First-principles data

- SiO2/Si(001) interface, Si atom (bonded to 1 Br at 2.22 Å and 3 Si at 2.32 to 2.40 Å; bonded to the added Br; 0.9 Å into the Si from the interface) at a Si dangling bond (backed by three Si, a model of the Pb1 centre) with added Br (charge 0; at the interface) in a stack: PBEsol ΔSCF on HSE06 geometries (remark: atoms' shifts narrowly missed their lab check; one small model of the interface; the frozen core made Si's shifts 12% too large in test molecules) core-level Si 2p binding-energy shift (relative to the mean line inside the Si without the defect) 0.71 eV, initial-state part of the Si 2p shift (relative to the mean line inside the Si without the defect) 0.45 eV, final-state (screening) part of the Si 2p shift (relative to the mean line inside the Si without the defect) 0.26 eV
- SiO2/Si0.75Ge0.25(110) strained to Si, Si atom (bonded to 3 Si at 2.35 to 2.37 Å; 0.0 Å from the defect's centre; 0.6 Å into the Si0.75Ge0.25 from the interface) at a Si dangling bond (backed by three Si, a centre of the Pb family) (charge -1; 0.6 Å into the Si0.75Ge0.25 from the interface) in a stack: PBEsol ΔSCF on HSE06 geometries (remark: atoms' shifts narrowly missed their lab check; one small model of the interface; the frozen core made Si's shifts 12% too large in test molecules) core-level Si 2p binding-energy shift (relative to the same atom without the defect) -1.30 eV, initial-state part of the Si 2p shift (relative to the same atom without the defect) -1.03 eV, final-state (screening) part of the Si 2p shift (relative to the same atom without the defect) -0.27 eV